[DFT-PBEsol] Heusler Ni2MnGe (Fm-3m), at 3 GPa: magnetization M = 0.95 μ_B/atom